Calculated properties

Formula & Symmetry & System & Method & Remark & Result & lab value \\
\hline
Cs$_{4}$BaSr$_{3}$Bi$_{4}$ intermetallic & #121 & -1.6% biaxial strain in the (001) plane & DFT-PBEsol & - & lowest zone-centre optic mode frequency (negative when imaginary) 27.53 cm-1 & - \\
rubidium potassium mercury oxide RbKHgO$_{2}$ & #107 & - & DFT-HSE06 & - & computed band-gap energy 3.4 eV & - \\
lead germanide PbGe$_{5}$ & #8 & - & DFT-r2SCAN & - & density of states within about 0.4 eV of the Fermi energy 0.106 states/eV per atom; maximum phonon frequency at Γ (simulation cell) 267.7 cm-1 & - \\
HfTaCS & P-6m2 & - & HISS & - & density of states within about 0.2 eV of the Fermi energy 0.268 states/eV per atom & - \\
Ag4IClBr2 & I-4 & - & DFT-PBEsol & - & harmonic mean of the directional hole effective masses 0.490 m_e; shear modulus (VRH average) 4.17 GPa; polycrystalline Young's modulus (Hill) 12.04 GPa; C11 39.26 GPa; C12 35.11 GPa & - \\
NaTlCu2Te2 & P-3m1 & - & DFT-PBEsol & - & incompressibility 39 GPa & - \\
aluminum selenide Al$_{2}$Se$_{3}$ & #148 & - & DFT-HSE06 & - & computed minimum vertical band gap 2.081 eV & Al2Se3 (defect wurtzite, P63mc): band gap 3.1 eV (300 K) \\
Li$_{3}$Bi intermetallic & #194 & on the lattice of Li3Sb & DFT-HSE06 & - & computed band-gap energy 0.7 eV & unstrained Li3Bi (Fm-3m): band gap 0.7 eV (thermal gap) \\
GaAl$_{3}$P$_{3}$As & #25 & - & DFT-HSE06 & doubtful: it includes the strain energy of another functional's geometry & E$_{f}$ -0.6 eV/atom & - \\
Zr$_{2}$AuAg intermetallic & #139 & on the lattice of Zr2AuZn & DFT (LDA) & - & density of states within about 0.2 eV of the Fermi energy 0.931 states/eV per atom; mean Fermi velocity ⟨v$_{F}$⟩ 5.459 10⁵ m/s & - \\
InAl$_{4}$N$_{2}$As$_{3}$ & #160 & - & revTPSS & - & computed band-gap energy 0.0 eV & - \\
Fr$_{2}$AgAsCl$_{6}$ & #225 & -2.4% biaxial strain in the (001) plane & DFT-PBEsol & - & atomic volume 27 Å³ per atom & - \\
Ba3P2O8 & R-3m & +6.75% shear strain between [1-100] and [11-20] & DFT-PBEsol & - & strain energy per atom 6.735 meV atom⁻¹; shearing stress 2.241 GPa & - \\
Al$_{2}$BP$_{3}$ & #156 & +2% uniaxial strain along [0001] & DFT-HSE06 & - & computed band-gap energy 1.7 eV & - \\
SrCuAl$_{3}$ intermetallic & #42 & - & SCAN+rVV10 & - & atomic volume 20 Å³ per atom & - \\
TaNbRu$_{3}$ intermetallic & #63 & - & DFT (LDA) & - & atomic volume 15 Å³ per atom & - \\